{"formula": "gas-phase dissociative electron attachment e⁻ + AuMe(C2H4) → Au(C2H4) + CH3⁻", "xc": "B2GP-PLYP-D3(BJ)//ωB97X-D3(BJ)", "remark": "not checked against measurements", "thermochemical threshold energy at 0 K [eV]": 3.35}
{"formula": "amorphous HfO2 on an amorphous Al2O3 substrate", "case": "O atom (bonded to 1 Al at 1.75 Å and 2 Hf at 2.08 to 2.13 Å; 2.1 Å from the defect's centre; 0.6 Å into the amorphous Al2O3 from the interface) at an O vacancy (charge +2; 1.9 Å into the amorphous Al2O3 from the interface) in a stack", "xc": "HSE06 ΔSCF", "remark": "atoms' shifts narrowly missed their lab check; one small model of the interface; includes a wider rearrangement of the stack", "core-level O 1s binding-energy shift (relative to the same atom without the defect) [eV]": 0.31}